First-principles data

HOSc (#216)
functional: hybrid DFT (HSE06)
calculated smallest direct gap: 5.00 eV

F2H2MgSr (#36)
functional: optB86b-vdW
magnetic moment per atom: 0.0 μ_B/atom

CaLi2S4Sn (#31)
functional: DFT (PBEsol)
calculated E_gap: 2.4 eV

Heusler YAu2In (Fm-3m)
functional: linear response in r²SCAN
EPC constant λ calculated with r2SCAN: 0.70

InSn7 (#215)
functional: PBEsol, at 300 K with vibrations
PBEsol volume at 300 K including vibrational effects: 34.99 Å3/atom

As4Sn3Y (#139)
functional: DFT (r2SCAN)
magnetic moment per atom: 0.0 μ_B/atom

ClN3Na2 (#12)
functional: DFT (r2SCAN)
magnetic moment per atom: 0.0 μ_B/atom

Hf3InC2 (P63/mmc)
functional: r²SCAN+rVV10
current spin polarization (I_maj − I_min)/(I_maj + I_min): 0.0 %
v_F (rms): 5.92 10⁵ m/s
ω_p,min over all directions: 1.49 eV
resistivity–MFP product: 23.2 10⁻¹⁶ Ω m²
ρ_0λ along the optimal transport axis: 16.6 10⁻¹⁶ Ω m²
product of bulk resistivity and mean free path along the least favourable axis: 109.7 10⁻¹⁶ Ω m²